Computed values

crystal	space group	case	method	remark	result
Sr3CaS4	Cmmm	-	r2SCAN+rVV10	-	formation energy relative to the convex hull 14 meV/atom; cohesive energy of the solid 5.02 eV/atom; D_calc 3.42 g cm⁻³
Bi3GaS6	Cmc2_1	-	HSE06	-	ε_inf 10.5; refractive index 3.23; birefringence Δn 0.094; reflectance R (hν < Eg) 0.278; high-frequency polarizability α∞ 44.2 Å³ per formula unit
K2U2O7	P21/c	electrons	HSE06+SOC	-	Seebeck coefficient (1e+18 cm⁻³ doping, 300 K) -605 μV/K; Seebeck coefficient (1e+19 cm⁻³ doping, 300 K) -407 μV/K; Seebeck coefficient (1e+20 cm⁻³ doping, 300 K) -209 μV/K; Seebeck coefficient (1e+21 cm⁻³ doping, 300 K) -65 μV/K
Ca6RuO8	Fm-3m	-	r2SCAN	-	square root of the per-axis mean-square displacement (MSD) of Ca at 298 K 0.074 Å; square root of the per-axis mean-square displacement (MSD) of Ru at 298 K 0.057 Å; square root of the per-axis mean-square displacement (MSD) of O at 298 K 0.075 Å
BiCrO4F	C2/m	-	r2SCAN	-	calculated direct gap Eg,dir with spin-orbit coupling included 2.61 eV
rutile SnO2	-	temperature: 300 K	r2SCAN	-	median phonon MFP for thermal transport 80 nm; median vg of heat-carrying phonons 3.7 km s⁻¹; median τ of heat-carrying phonons 19 ps
double perovskite LiLa2OsO6	-	temperature: 300 K	r2SCAN	-	lattice component of thermal conductivity (κl) 3.3 W/mK; isotopically pure κph 3.3 W/mK; lattice thermal conductivity at a grain size of 100 nm 2.3 W/mK; lattice component of thermal diffusivity 1.2 mm²/s; constant-volume volumetric heat capacity ρc_v 2.67 MJ/(m³ K); anharmonic phonon linewidth as a percentage of phonon frequency (weighted by heat capacity) 3.4
MgGa2SnAs4	I-42m	-	r2SCAN+SOC	The undoped crystal's own electrons and holes change the coefficient by 10 μV/K or more up to 10¹⁸ per cm³ at 900 K, and the second set's often at heavier doping and lower temperature too. Those values hang on the gap, and on giving electrons and holes the same relaxation time. r2SCAN usually makes a gap too narrow. HSE06 gives these bands a gap of 1.10 eV	undoped electrical conductivity over relaxation time along the a axis at 600 K 0.0022 ×10¹⁸ per Ω m s; undoped electrical conductivity over relaxation time along the a axis at 900 K 0.048 ×10¹⁸ per Ω m s; ratio of c-axis electrical conductivity to relaxation time at 600 K without doping 0.0022 ×10¹⁸ per Ω m s; ratio of c-axis electrical conductivity to relaxation time at 900 K without doping 0.045 ×10¹⁸ per Ω m s
Zn2(PO4)(OH)	P-1	electrons	HSE06+SOC	-	Seebeck coefficient (1e+18 cm⁻³ doping, 900 K) -528 μV/K; Seebeck coefficient (1e+19 cm⁻³ doping, 900 K) -332 μV/K; Seebeck coefficient (1e+20 cm⁻³ doping, 900 K) -151 μV/K
NaSrAs	P-62m	temperature: 600 K	r2SCAN+rVV10	-	lattice component of thermal conductivity (κl) 1.4 W/mK; isotopically pure κph 1.4 W/mK; lattice thermal conductivity at a grain size of 100 nm 1.2 W/mK; lattice component of thermal diffusivity 0.90 mm²/s; constant-volume volumetric heat capacity ρc_v 1.54 MJ/(m³ K); anharmonic phonon linewidth as a percentage of phonon frequency (weighted by heat capacity) 3.0
Ca2ZnBiAs	P21/m	-	r2SCAN+rVV10 and r2SCAN	-	⟨ħω_LO⟩ 23 meV
Ba3Si2As4	C2/c	CB electrons	r2SCAN+SOC	The undoped crystal's own electrons and holes change the coefficient by 10 μV/K or more up to 10¹⁸ per cm³ at 900 K, and the second set's often at heavier doping and lower temperature too. Those values hang on the gap, and on giving electrons and holes the same relaxation time. r2SCAN usually makes a gap too narrow. HSE06 gives these bands a gap of 1.32 eV	Seebeck coefficient (1e+18 cm⁻³ doping, 300 K) -424 μV/K; Seebeck coefficient (1e+19 cm⁻³ doping, 300 K) -232 μV/K; Seebeck coefficient (1e+20 cm⁻³ doping, 300 K) -90 μV/K; Seebeck coefficient (1e+21 cm⁻³ doping, 300 K) -33 μV/K
ZrVO4F	C2/m	-	r2SCAN	without LO-TO splitting	highest Γ-point phonon frequency 968 cm-1
CsTmZnTe3	Cmcm	at 300 K	r2SCAN+rVV10	-	lattice component of thermal conductivity (κl) 1.2 W/mK; isotopically pure κph 1.2 W/mK; lattice thermal conductivity at a grain size of 100 nm 0.97 W/mK; lattice component of thermal diffusivity 1.1 mm²/s; constant-volume volumetric heat capacity ρc_v 1.16 MJ/(m³ K); anharmonic phonon linewidth as a percentage of phonon frequency (weighted by heat capacity) 2.1
Na2BeF4	P2_1/c	CB electrons	r2SCAN+SOC	-	Seebeck coefficient (1e+18 cm⁻³ doping, 600 K) -523 μV/K; Seebeck coefficient (1e+19 cm⁻³ doping, 600 K) -326 μV/K; Seebeck coefficient (1e+20 cm⁻³ doping, 600 K) -145 μV/K
shirokshinite (KNaMg2Si4O10F2)	-	temperature: 300 K	r2SCAN	-	third-order anharmonic force in classically sampled thermal configurations as a percent of the harmonic force 14; 4ph percentage of the scattering rate of heat-carrying modes 16; tunnelling contribution as a percentage of thermal conductivity 10